DFT results

When CsRb2I2Br (I4/mmm) is calculated with r2SCAN, the r2SCAN band gap before spin-orbit correction is 4.50 eV. When Mn3Ni4Zn (R-3m) is calculated with r2SCAN, the density of states at the Fermi energy is 0.35 per eV per atom. We ran r²SCAN+rVV10 on Ir3Te8 (R-3) and found that its free-carrier plasma energy without interband screening is 2.44 eV, its lowest unscreened intraband plasma energy over electric-field directions is 1.67 eV, its lowest plasmon energy ħω_pl is 0.57 eV, its width of the transparency window above the plasmon is 0.04 eV, its solar absorptance αs (opaque) is 54 % and its daylight transmittance of a 10 nm film is 23 %. When beta-ReCl4 (P2/c) is calculated with r²SCAN+rVV10 shifted to the HSE06 gap, the b-axis refractive index at 589 nm is 2.30, the principal index of refraction at λ = 589 nm with vibration direction 36° from c is 2.36 and the n (λ = 589 nm, E at 39° to a) is 2.82.